Computed values

r2SCAN+U run on AgMnCrCl6 (space group P-31c, no. 163) finished: mean Bader charge (Ag) = 0.69 e, mean Bader charge (Mn) = 1.46 e, mean Bader charge (Cr) = 1.66 e, mean Bader charge (Cl) = -0.63 e
r²SCAN run on Hf3Zr3CuSb2 (space group P-62m, no. 189) finished: bulk modulus = 125 GPa
r²SCAN run on BiScIrO6 (space group P-31c, no. 163) finished: magnetic moment = 0.00 μB per atom
r²SCAN run on La2Cu3InGa4 (space group P-4m2, no. 115) finished: formation energy = -0.52 eV per atom
r2SCAN+U run on Na2AgMnCl5 (space group Cmc21) finished: hole mass (along b) = 2.8 m_e, hole mass (along a) = 7.0 m_e, hole mass (along c) = 19 m_e
r2SCAN+rVV10 run on CsK2Bi (space group Fm-3m, no. 225) finished: electrons per atom (filled shells, Cs 5p) = 6.0, band centre from the valence band top (filled shells, Cs 5p) = -10.16 eV, electrons per atom (filled shells, K 3p) = 6.0, band centre from the valence band top (filled shells, K 3p) = -14.99 eV, electrons per atom (filled shells, Bi 6s) = 1.8, band centre from the valence band top (filled shells, Bi 6s) = -8.95 eV
r²SCAN run on Ti2Zn3 (space group I4/mmm) finished: volume = 15.0 Å³ per atom
r2SCAN+rVV10 run on C12H14N2O3S (space group P-1) finished: electron mass (at 19° from the normal to the ac plane) = 1.9 m_e, electron mass (at 18° from [11−1]) = 9.1 m_e, electron mass (at 8° from [101]) = 25 m_e